La2Au4Ga3Sb (space group P-4m2), neutral Ga-on-Au antisite (site 2 of 3), 30-atom cell, from the pure elements by PBEsol → defect formation energy 0.05 eV
Ga2TeS (space group Cm), neutral Te-on-S antisite (site 3 of 3), 36-atom cell, from the pure elements by SevenNet-l3i5+D3(BJ) (machine-learned potential) → defect formation energy 0.66 eV
Ra2AsI (space group R-3m), neutral interstitial I, 28-atom cell, from the pure elements by r2SCAN+D3(BJ) → defect formation energy -0.42 eV
Sc5In3N8 (space group Fmm2), neutral Sc vacancy (site 4 of 4), 32-atom cell, from the pure elements by LDA (remark: doubtful: it includes the strain energy of another functional's geometry) → defect formation energy 9.52 eV
HgGa2S2Se2 (space group C2), neutral Li at an interstitial site, 35-atom cell, from the pure elements by SOGGA (remark: doubtful: it includes the strain energy of another functional's geometry) → defect formation energy -1.03 eV
ZnGa5O8 (space group I-4m2), neutral Ga vacancy (4-fold site), 28-atom cell, from the pure elements by HSE06 (remark: doubtful: it includes the strain energy of another functional's geometry) → defect formation energy 1.62 eV
MgCdIn4O8 (space group C2/m), neutral O vacancy (next to 1 Cd, 2 In and 1 Mg), 28-atom cell, from the pure elements by HSE06 (remark: doubtful: it includes the strain energy of another functional's geometry) → defect formation energy 3.43 eV
MgCdZn2O4 (space group Pmm2), neutral O vacancy (next to 2 Mg and 2 Zn), 32-atom cell, from the pure elements by r2SCAN+D3(BJ)-ATM → defect formation energy 5.19 eV
Ti4Pt4GeSi3 (space group R3m), neutral Pt-on-Ti antisite (site 1 of 4), 36-atom cell, from the pure elements by MACE-MPA-0 (machine-learned potential) → defect formation energy 2.67 eV
SnGe (space group P3m1), neutral Ge vacancy (site 1 of 6), 36-atom cell, Ge-rich by r2SCAN (remark: doubtful: it includes the strain energy of another functional's geometry) → defect formation energy 1.81 eV
SrCaCr2O8 (space group I-4m2), neutral O vacancy (site 1 of 2), 36-atom cell, from the pure elements by r2SCAN+rVV10 → defect formation energy 3.73 eV
MgFe2 (space group P6_3/mmc), neutral Fe vacancy (site 2 of 2), 36-atom cell, Mg-rich by PBEsol → defect formation energy 1.65 eV
MgHfCuZn (space group F-43m), neutral Hf-on-Cu antisite, 32-atom cell, from the pure elements by LDA (remark: doubtful: it includes the strain energy of another functional's geometry) → defect formation energy 1.45 eV
Ag2CuAl (space group P2/m), neutral Al vacancy, 32-atom cell, from the pure elements by HSE06 (remark: doubtful: it includes the strain energy of another functional's geometry) → defect formation energy 1.16 eV
SrGeN2 (space group I-42d), neutral Sr vacancy, 32-atom cell, from the pure elements by PBEsol (remark: doubtful) → defect formation energy 5.22 eV
Zr2S3 (space group P-31c), neutral S interstitial, 40-atom cell, S-rich by PBEsol → defect formation energy 1.44 eV
Ac2CoSnO6 (space group C2/m), neutral Co-on-Ac antisite, 30-atom cell, from the pure elements by HSE06 (remark: not the ground state; doubtful: it includes the strain energy of another functional's geometry) → defect formation energy 7.47 eV
Na2Ba2UO2S4 (space group P-1), neutral Ba vacancy, 44-atom cell, from the pure elements by PBEsol → defect formation energy 6.17 eV
NbMoNi2Al4 (space group P-4m2), neutral Mo-on-Al antisite (next to 4 Al, 2 Mo, 2 Nb and 4 Ni), 32-atom cell, from the pure elements by HSE06 (remark: doubtful: it includes the strain energy of another functional's geometry) → defect formation energy 0.92 eV
NiAgCu2Al6 (space group Cm), neutral Ag-on-Al antisite (site 3 of 6), 30-atom cell, from the pure elements by HSE06 (remark: doubtful: it includes the strain energy of another functional's geometry) → defect formation energy 0.14 eV
In7GaSe6S2 (space group P1), neutral In vacancy (site 4 of 7), 32-atom cell, from the pure elements by rVV10 → defect formation energy 2.17 eV
Ga3Al2P3Sb2 (space group Cm), neutral P-on-Al antisite, 30-atom cell, from the pure elements by r2SCAN+D3(BJ)+SOC (remark: doubtful: it includes the strain energy of another functional's geometry) → defect formation energy 2.95 eV
Mg4La3Sc (space group P4/mmm), neutral La vacancy (next to 6 La and 8 Mg), 32-atom cell, from the pure elements by HSE06 (remark: doubtful: it includes the strain energy of another functional's geometry) → defect formation energy 1.85 eV
Ru2O5 (space group C2/m), neutral Ru vacancy, 28-atom cell, O-rich by r2SCAN+D3(BJ)-ATM → defect formation energy 1.84 eV